{"formula": "alpha-GeTe", "sg": "R3m", "case": "+1% uniaxial strain along [1-100]", "xc": "GGA-PBEsol", "energy difference ΔE with respect to the unstrained lattice [meV per atom]": 0.607, "tension-positive uniaxial stress [GPa]": 0.728}
{"formula": "zincblende aluminum phosphide", "sg": "F-43m", "case": "(111) plane strained biaxially by -2.4%, remaining dimensions unchanged", "xc": "DFT-LDA", "energy difference ΔE with respect to the unstrained lattice [meV per atom]": 16.83, "⟨σ∥⟩ (tension positive) [GPa]": -5.851}
{"formula": "S (sulfur)", "sg": "P3_221", "case": "sheared by +2.4% between the [1-100] and [11-20] axes", "xc": "DFT-LDA", "energy difference ΔE with respect to the unstrained lattice [meV per atom]": 0.295, "shear stress σs [GPa]": 0.195}
{"formula": "CaBi2O6", "sg": "P-31m", "case": "+1% (0001) biaxial strain", "xc": "GGA-PBEsol", "energy difference ΔE with respect to the unstrained lattice [meV per atom]": 2.025, "⟨σ∥⟩ (tension positive) [GPa]": 2.192}